When an O atom (bonded to 1 In, 1 Ga and 2 Zn at 1.91 to 2.19 Å) in a-InGaZnO (In:Ga:Zn = 2:3:1) (defect-free, quenched sample 6) is calculated with r²SCAN with semicore states (remark: such values missed their lab check; a learned potential made the glass), the ¹⁷O C_Q is 2.21 MHz.
We ran HSE06 on r²SCAN geometries on an O atom (bonded to 4 In; 3.32 Å from the defect) at interstitial H (charge +1; as a hydroxyl; nearest metals Zn at 2.5 Å, In at 2.6 Å, In at 2.7 Å, In at 2.9 Å and In at 3.1 Å) in a-InZnO (In:Zn = 5:1) (remark: such values missed their lab check; a learned potential made the glass) and found that its ¹⁷O C_Q is -2.19 MHz.